Calculated properties

Task: estimate the harmonic transition-state theory on r²SCAN+rVV10//rev-vdW-DF2 result for the bond scission step CH2C(O)CHCCH* → CH2CCHCCH* + O* on the Al/Ir-terminated (110) facet of IrAl decorated with Al adatoms at 11.7 nm⁻² (cell cross-section 1.02 nm^2) (remark: the same calculation in rev-vdW-DF2 missed its lab check on clean surfaces' barriers; the surface itself rearranges; an adsorbed state may be short-lived).
Answer: base-10 logarithm of the per-site reverse rate constant in s⁻¹ at 300 °C and unit coverages -5.5

Q: What does harmonic transition-state theory on RPBE//rev-vdW-DF2 give for the reaction Ti(N(CH3)2)3(Cp)* + H* → Ti(N(CH3)2)2(Cp)* + HN(CH3)2* on Si/Ti-terminated C54-TiSi2(131) (axes a < b < c) (remark: only an estimate, as no saddle converged)?
A: The base-10 logarithm of the per-site reverse rate constant in s⁻¹ at 300 °C and unit coverages is -15.0.

Q: What does harmonic transition-state theory on rev-vdW-DF2 give for Ta(CH3)2(NH3)Cl2* → Ta(CH3)(NH3)Cl2* + CH3* on the N-terminated ε-TaN(10-11) surface (remark: this method missed its lab check on barriers)?
A: The base-10 logarithm of the per-site reverse rate constant in s⁻¹ at 300 °C and unit coverages is 0.2.

Task: estimate the harmonic transition-state theory on rev-vdW-DF2 result for the Pt(CH3)2(CO)2 + H → Pt(CH3)(CO)2 + CH4 reaction with all species adsorbed on Pt(111) (remark: this method missed its lab check on barriers; a ligand is bound by another atom than usual).
Answer: base-10 logarithm of the per-site reverse rate constant in s⁻¹ at 300 °C and unit coverages 3.4